Computed values

trigonal Cd4 S3 Se1 in P3m1, substitutional phosphorus impurity at the selenium site, 25% P substitution; GGA-PBEsol (remark: doubtful: the moment doesn't fit the electron count, so bands are partly filled on this k-mesh); net spin moment of the cell: 0.556 μB; largest spin moment on one atom: 0.145 μB
tetragonal Nb1 O8 Rb3 in I$\bar{4}$2m, substitutional nitrogen impurity at the oxygen site (site 1 of 2), 1 in every 16 substituted; r²SCAN; net spin moment of the cell: 1 μB; largest spin moment on one atom: 0.503 μB
rhombohedral Al7 As5 P2 in R3m, substitutional tin impurity at the arsenic site (site 4 of 5), 1 in every 15 substituted; PBE+D3(BJ) (remark: doubtful: the moment doesn't fit the electron count, so bands are partly filled on this k-mesh); net spin moment of the cell: 0.556 μB; largest spin moment on one atom: 0.167 μB
S3 Sb4 Te3, substitutional nitrogen impurity at the sulfur site (5-fold site) in a sheet, 1 in every 6 substituted; GGA-PBEsol (remark: doubtful); net spin moment of the cell: 0.275 μB; largest spin moment on one atom: 0.048 μB
monoclinic Mg5 O6 Zn1 in P2/m, substitutional copper impurity at the zinc site, 1 in every 4 substituted; revPBE+D3(BJ); net spin moment of the cell: 1 μB; largest spin moment on one atom: 0.758 μB
monoclinic Al4 As7 Ga3 in Cm, neutral arsenic vacancy (site 7 of 7), simulation box of 42 atoms; DFT-LDA (remark: doubtful); net spin moment of the cell: 0.251 μB; largest spin moment on one atom: 0.020 μB
hexagonal As1 Br3 Cl2 Mg4 in P$\bar{6}$2m, substitutional copper impurity at the magnesium site (next to 2 As and 3 Br), 25% Cu substitution; GGA-PBEsol (remark: doubtful); net spin moment of the cell: 0.200 μB; largest spin moment on one atom: 0.052 μB
anatase-type ZrO$_2$, substitutional phosphorus impurity at the oxygen site, 1 in every 20 substituted; r²SCAN; net spin moment of the cell: 1 μB; largest spin moment on one atom: 0.402 μB
Co3Al2GeO8 in Imm2, neutral O vacancy (next to 2 Al and 2 Co), 28-atom cell; r²SCAN; net spin moment of the cell: 5.978 μB; largest spin moment on one atom: 2.496 μB
trigonal S3 Se1 Sn1 Ti1 in P3m1, substitutional bismuth impurity at the tin site, 1 in every 4 substituted; r²SCAN0 (remark: doubtful); net spin moment of the cell: 0.500 μB; largest spin moment on one atom: 0.051 μB
delafossite CuRhO$_2$, substitutional manganese impurity at the rhodium site, 1 in every 7 substituted; LDA+U (remark: doubtful); net spin moment of the cell: 4 μB
rhombohedral Li2 Nb1 O6 Ta1 in R3, neutral tantalum vacancy, simulation box of 40 atoms; mBJ; net spin moment of the cell: 5 μB; largest spin moment on one atom: 0.920 μB
Si in C2/m, neutral Si vacancy (site 2 of 4), 48-atom cell; r²SCAN (remark: doubtful: the moment doesn't fit the electron count, so bands are partly filled on this k-mesh); net spin moment of the cell: 0.750 μB; largest spin moment on one atom: 0.228 μB
monoclinic La1 Nb2 O8 Y1 in C2, neutral antisite lanthanum on the niobium sublattice (site 2 of 2), simulation box of 24 atoms; GGA-PBE; net spin moment of the cell: 2 μB; largest spin moment on one atom: 0.446 μB
M'-YTaO$_4$, substitutional titanium impurity at the tantalum site, 1 in every 4 substituted; GGA-PBE; net spin moment of the cell: 0.993 μB; largest spin moment on one atom: 0.131 μB
Li3OCl in Pm-3m, N substituting for O, 1 in 8; r²SCAN; net spin moment of the cell: 1 μB; largest spin moment on one atom: 0.560 μB
Bi3 Sb1 Se3 Te3, substitutional bromine impurity at the selenium site (next to 3 Bi) in a sheet, 1 in every 6 substituted; revPBE (remark: doubtful); net spin moment of the cell: 0.333 μB; largest spin moment on one atom: 0.037 μB
monoclinic In1 O7 Sc1 Si2 in C2, neutral indium self-interstitial, simulation box of 33 atoms; GGA-PBE; net spin moment of the cell: 1 μB; largest spin moment on one atom: 0.170 μB
trigonal Cd1 Mg1 S2 in P3m1, substitutional phosphorus impurity at the sulfur site (next to 1 Cd and 3 Mg), 1 in every 18 substituted; vdW-DF2; net spin moment of the cell: 1 μB; largest spin moment on one atom: 0.591 μB
ZrSnS4 in P-3m1, V substituting for Zr, 1 in 4; r²SCAN+D3(BJ); net spin moment of the cell: 1 μB; largest spin moment on one atom: 1.118 μB
GaInSb2 in P3m1, neutral Sb-on-In antisite, 36-atom cell; HSE03; net spin moment of the cell: 2 μB; largest spin moment on one atom: 0.082 μB
orthorhombic Hf3 O8 Zr1 in Pmm2, neutral hafnium vacancy (site 1 of 2), simulation box of 24 atoms; r²SCAN; net spin moment of the cell: 4 μB; largest spin moment on one atom: 0.752 μB
SnSSe in P-3m1, P substituting for Se, under -0.8% of biaxial strain in the (0001) plane (on the ordered crystal's own axes), 1 in 8; PBE+D3(BJ) (remark: doubtful: the moment doesn't fit the electron count, so bands are partly filled on this k-mesh); net spin moment of the cell: 0.778 μB; largest spin moment on one atom: 0.202 μB
rhombohedral Cd4 S2 Se1 Te1 in R3m, neutral cadmium vacancy (next to 1 S and 3 Se), simulation box of 32 atoms; WC; net spin moment of the cell: 0.031 μB; largest spin moment on one atom: 0.046 μB